DFT results

[PBEsol on HSE06 geometries] wurtzite AlN [P63mc], Ge on Al's site next to interstitial N, charge -1, spin 1/2, about Cs symmetry (remark: this charge is never the stable one): total net spin on aluminum atoms = 0.19 electrons, total net spin on germanium atoms = 0.29 electrons, total net spin on nitrogen atoms = 0.52 electrons
[PBEsol on HSE06 geometries] α-Al2O3 [R-3c], Hf on Al's site next to interstitial O, charge 0, spin 1/2, about C1 symmetry (remark: this charge is never the stable one): total net spin on aluminum atoms = -0.01 electrons, total net spin on hafnium atoms = 0.02 electrons, total net spin on oxygen atoms = 0.99 electrons